At the N12-SX level, MnFeS$_{2}$ (P$\bar{4}$m2, no. 115) (remark: doubtful) shows a max. atomic spin moment m$_{s}$ of 2.841 μ_B.
At the SCAN level, τ-manganese aluminum (P4/mmm, no. 123) shows a magnetic moment of 1.3 μ_B/atom.
At the DFT-r2SCAN level, Ti3Mo2Rh (P4/mmm) (remark: without LO-TO splitting) shows a highest optical phonon frequency at Γ of 303 cm-1.
According to DFT (LDA), Ag$_{2}$ZnCl$_{4}$ (I$\bar{4}$2m, no. 121) (remark: doubtful: it relaxed to a cell whose proportions differ from the given one's by over 8%) has an E$_{f}$ of -0.8 eV atom⁻¹.
According to HSE03, CaNi$_{2}$PdZn$_{2}$ (P$\bar{3}$m1, no. 164) has a mean atomic volume of 16 Å³/atom.
At the DFT-r2SCAN level, ilmenite-type zinc metagermanate (R$\bar{3}$, no. 148) shows an E$_{f}$ of -1.8 eV atom⁻¹.
According to DFT-r2SCAN, MgHgTe2 (C2/m) has a minimum optical phonon frequency ω$_{min}$ at the Γ point (imaginary modes negative) of -27.23 cm-1.
At the SevenNet-0+D3(BJ) (machine-learned potential) level, RbGaSbH (P3m1) shows a C$_{44}$ of 12.49 GPa, a Poisson's ratio (Hill) of 0.317, a polycrystalline P-wave velocity of 3.108 km/s, a v$_{t}$ (polycrystal) of 1.609 km/s and a Debye temperature derived from elastic moduli of 179.9 K.
At the MACE-MPA-0 (machine-learned potential) level, P2O2S (P-3m1) (remark: doubtful: it relaxed to a cell whose proportions differ from the given one's by over 8%) shows a minimum optical phonon frequency ω$_{min}$ at the Γ point (imaginary modes negative) of -100.5 cm-1.
According to DFT-PBEsol, YNbSi (P4/nmm, no. 129) has a mean atomic volume of 20 Å³/atom.
At the DFT-r2SCAN level, B2 cobalt aluminide (strained +1.5% in shear between [001] and [110]) shows a mean NN distance of 2.428 angstrom, a shortest Al–neighbor distance in the first coordination shell of 2.428 angstrom and a maximum distance from Al to its first-shell neighbors of 2.462 angstrom.
At the DFT-PBEsol level, La3CuSnSe7 (P63) (biaxially strained by -1.2% in the (0001) plane) shows a minimum optical phonon frequency ω$_{min}$ at the Γ point (imaginary modes negative) of 38.52 cm-1.
According to optB88-vdW, Au$_{2}$Cu$_{3}$ (I4/mmm, no. 139) (at 3 GPa) has an electronic density of states near the Fermi level (within about 0.2 eV) of 0.287 states/eV per atom.
At the DFT-HSE06 level, HgZn$_{3}$S$_{4}$ (P$\bar{4}$3m, no. 215) shows a theoretical VBM–CBM gap of 2.4 eV.
According to DFT-PBEsol, MgZn6In (P-6m2) has a theoretical VBM–CBM gap of 0.0 eV.
According to DFT-PBEsol, Tl$_{2}$YbCl$_{4}$ (I4/mmm, no. 139) (remark: without LO-TO splitting) has a highest optical phonon frequency at Γ of 264 cm-1.